Calculated properties

Ti4Zr3As4 [#71] by r²SCAN → density of states at the Fermi energy 0.54 per eV per atom
Pt2La6AsSe3 [#12] by r²SCAN+rVV10 → density of states at the Fermi energy 0.70 per eV per atom
Pt5In [C2/m] by r²SCAN → density of states at the Fermi energy 0.96 per eV per atom
NiMnLaC2 [#119] by r²SCAN → density of states at the Fermi energy 0.41 per eV per atom
AuAgMg6 [#187] by r²SCAN → density of states at the Fermi energy 0.29 per eV per atom
In3Zn2Mg2 [#65] by r²SCAN → density of states at the Fermi energy 0.35 per eV per atom
PdLa4Te3 [#13] by r²SCAN+rVV10 → density of states at the Fermi energy 0.59 per eV per atom
Pt4Ni3Nb [#139] by r²SCAN → density of states at the Fermi energy 0.69 per eV per atom
Sn3Ni4Sr2Ge [#115] by r²SCAN → density of states at the Fermi energy 0.56 per eV per atom
SrPdPtSn [R3m] by r²SCAN → density of states at the Fermi energy 0.46 per eV per atom
Ga7Pd4Mg3 [#12] by r²SCAN → density of states at the Fermi energy 0.29 per eV per atom
ZrPd2Te4 [#63] by r²SCAN → density of states at the Fermi energy 0.27 per eV per atom
InSc6P2Se3 [#12] by r²SCAN → density of states at the Fermi energy 0.35 per eV per atom
Ir9FeW2 [#123] by r²SCAN → density of states at the Fermi energy 0.34 per eV per atom
GaEu2O3F [#129] by r²SCAN → density of states at the Fermi energy 0.22 per eV per atom
CrPd4 [I4/m] by r²SCAN → density of states at the Fermi energy 1.00 per eV per atom
Sn4CoFe [#97] by r²SCAN → density of states at the Fermi energy 0.43 per eV per atom
GaAgMg3 [#12] by r²SCAN → density of states at the Fermi energy 0.33 per eV per atom
Pt6Ni5Hf [#65] by r²SCAN → density of states at the Fermi energy 0.86 per eV per atom
PdY8Ge3Te4 [#166] by r²SCAN+rVV10 → density of states at the Fermi energy 0.43 per eV per atom
IrZr2Ge2 [#12] by r²SCAN → density of states at the Fermi energy 0.51 per eV per atom
RhNiSrAs2 [#129] by r²SCAN → density of states at the Fermi energy 0.68 per eV per atom
In5CoGd [#123] by r²SCAN → density of states at the Fermi energy 0.33 per eV per atom
MgPtCuZn [F-43m] by r²SCAN → density of states at the Fermi energy 0.30 per eV per atom